Computed values

wurtzite BeO [P63mc], Ge on Be's site, neutral, 1e20 defects/cm³, averaged over directions / r²SCAN + T-matrix and Boltzmann transport (remark: this method missed its lab check) / relative lowering of the 300 K lattice thermal conductivity: 66 % / Δ(1/κ) at 300 K: 5.6 m K/kW
4H-silicon carbide [P6$_{3}$mc], W incorporated on the Si sublattice (W$_{\mathrm{Si}}$), 4H, Si(k) site, neutral charge state, 2 unpaired electrons, defect concentration 1×10²⁰ cm⁻³, directionally averaged / r²SCAN + T-matrix and Boltzmann transport (remark: this method missed its lab check; leaves out scattering by the defect's spin or reorientation) / relative lowering of the 300 K lattice thermal conductivity: 68 % / Δ(1/κ) at 300 K: 5.0 m K/kW
zinc-blende AlP [F-43m], Sn on P's site, charge -1, no free-carrier scattering, 1e20 defects/cm³ / PBEsol (partly with r²SCAN force constants) + T-matrix and Boltzmann transport (remark: the same calculation in r2SCAN missed its lab check on dopants that give free carriers; the defect's scattering is probably a little low) / relative lowering of the 300 K lattice thermal conductivity: 56 % / Δ(1/κ) at 300 K: 16 m K/kW
zinc-blende gallium(III) arsenide [F$\bar{4}$3m], Cl incorporated on the As sublattice (Cl$_{\mathrm{As}}$), +2 charge state, 1 × 10²⁰ defects per cm³, excluding phonon scattering by free carriers / r²SCAN + T-matrix and Boltzmann transport (remark: this method missed its lab check on dopants that give free carriers; the defect's scattering is probably a little low; rough, as a distortion around the defect is nearly unstable) / relative lowering of the 300 K lattice thermal conductivity: 54 % / Δ(1/κ) at 300 K: 28 m K/kW
baddeleyite-type hafnium dioxide, Na incorporated on the Hf sublattice (Na$_{\mathrm{Hf}}$), -3 charge state, 1 × 10²⁰ defects per cm³, excluding scattering by free carriers, isotropic average / PBEsol (partly with r²SCAN force constants) + T-matrix and Boltzmann transport (remark: the same calculation in r2SCAN missed its lab check on dopants that give free carriers; the defect's scattering is probably a little low; the host's anharmonic force constants fit less well than usual) / relative lowering of the 300 K lattice thermal conductivity: 22 % / Δ(1/κ) at 300 K: 22 m K/kW
C (carbon) [Fd$\bar{3}$m], Ir substitutional (Ir$_{\mathrm{C}}$), +1 charge state, 1 × 10²⁰ defects per cm³, excluding phonon scattering by free carriers / r²SCAN + T-matrix and Boltzmann transport (remark: this method missed its lab check on dopants that give free carriers) / relative lowering of the 300 K lattice thermal conductivity: 80 % / Δ(1/κ) at 300 K: 1.7 m K/kW
cubic BAs [F-43m], interstitial Na, charge +1, no free-carrier scattering, 1e20 defects/cm³ / HSE06 (partly with r²SCAN force constants) + T-matrix and Boltzmann transport (remark: the same calculation in r2SCAN missed its lab check on dopants that give free carriers) / relative lowering of the 300 K lattice thermal conductivity: 88 % / Δ(1/κ) at 300 K: 4.7 m K/kW
germanium-I, Mg substitutional (Mg$_{\mathrm{Ge}}$), -2 charge state, 1 × 10²⁰ defects per cm³, excluding phonon scattering by free carriers / PBEsol (partly with r²SCAN force constants) + T-matrix and Boltzmann transport (remark: the same calculation in r2SCAN missed its lab check on dopants that give free carriers; the host's gap nearly or wholly closes in this functional; sensitive to a small gap between the defect's levels) / relative lowering of the 300 K lattice thermal conductivity: 44 % / Δ(1/κ) at 300 K: 16 m K/kW